According to WC, CoRu$_{3}$Ni$_{4}$ (space group No. 123) has a density of states within about 0.2 eV of the Fermi level of 1.458 states/eV per atom, a spin polarisation near the Fermi level of -25.82 % and a largest spin moment on one atom of 1.834 μB.
According to DFT-HSE06, BaSc2O2 (space group I4/mmm) has a bulk modulus of 42 GPa.
At the r2SCAN+D3(BJ)-ATM level, LiCa$_{2}$PSe (space group No. 123) shows a volume of 25.8 Å³/atom.
According to GFN1-xTB (tight binding), Sn$_{2}$Si (space group No. 164) has a volume of 29.6 Å³/atom.